At the r2SCAN meta-GGA level, tetragonal Hf2Mn2Ga [P4/mbm] shows a mean Bader atomic volume of hafnium of 15.8 Å^3, a mean Bader atomic volume of manganese of 17.0 Å^3 and a mean Bader atomic volume of gallium of 20.3 Å^3.
According to r²SCAN+rVV10, orthorhombic Hg3Te2S [Imm2] has a bulk modulus K of 48 GPa.
At the HSE06 hybrid DFT level, monoclinic AsSe2 [C2/m] shows a calculated minimum direct band gap of 1.58 eV and a calculated energy gap including spin-orbit interaction of 1.09 eV.
According to r2SCAN meta-GGA, rhombohedral Y3Co2Al7 [R-3m] has a site-resolved magnetic moment (Co) of 1.24 Bohr magnetons.